First-principles data

## TiCr3C2Si2 in P3m1, N substituting for C (next to 3 Cr and 3 Ti), 1 in 8
MACE-MPA-0 (machine-learned potential) results
energy of substitution: -1.07 eV

## orthorhombic SrPtAgGa2 in Cmme, Li_Ag defect, 1/6 substitution
PET-OMat-S (machine-learned potential) results
energy of substitution: -0.04 eV

## monoclinic Ti4Mo2Si5 in C2/c, As_Si defect (next to 4 Mo, 2 Si and 4 Ti), 1/20 substitution
r2SCAN results
energy of substitution: 0.64 eV

## monoclinic Na2TlInS4 in P2/m, Se_S defect (next to 2 In, 3 Na and 1 Tl), 1/16 substitution
LDA results
remark: doubtful: it includes the strain energy of another functional's geometry
energy of substitution: 0.37 eV

## monoclinic LiNbO3 (lithium niobate) in Pm, F_O defect (2-fold site), 1/18 substitution
LDA results
remark: doubtful: it includes the strain energy of another functional's geometry
energy of substitution: -0.55 eV

## Nb7Ru6B8 in P6/m, P substituting for B (6-fold site), 1 in 16
r2SCAN results
energy of substitution: -0.05 eV

## Cd3HgSe2Te2 in Cmm2, Sb substituting for Te, 1 in 8
PBEsol results
remark: doubtful
energy of substitution: 1.35 eV

## tetragonal TiIr2Al in I4/mmm, Ru_Ir defect, 1/16 substitution
r²SCAN+SOC results
energy of substitution: 0.25 eV

## tetragonal MgGeP2 (magnesium germanium phosphide) in I-42d, Te_P defect, 1/16 substitution
r2SCAN results
energy of substitution: 1.14 eV

## zinc-blende HgSe in F-43m, W substituting for Hg, 1 in 16
PET-OMat-S (machine-learned potential) results
energy of substitution: 1.98 eV

## chalcopyrite CdGeP2 in I-42d, As substituting for P, 1 in 16
PBEsol+D3 results
remark: doubtful: it includes the strain energy of another functional's geometry
energy of substitution: 0.12 eV

## Ir2CuZn5 in I4/mmm, Pd substituting for Ir, 1 in 8
HSE06 results
energy of substitution: -0.74 eV

## Cu2Sn in P4/nmm, Ga substituting for Sn, 1 in 8
HSE06 results
energy of substitution: 0.15 eV

## cubic Pd2AgTe4 in Fd-3m, Na_Ag defect, 1/8 substitution
PBEsol+SOC results
remark: doubtful
energy of substitution: -0.57 eV

## WC-type NbN in P-6m2, Ge substituting for Nb, 1 in 18
r²SCAN+SOC results
energy of substitution: 5.10 eV

## VCuGa2 in P4/mmm, Pd substituting for Cu, 1 in 8
SOGGA results
remark: doubtful: it includes the strain energy of another functional's geometry
energy of substitution: -0.60 eV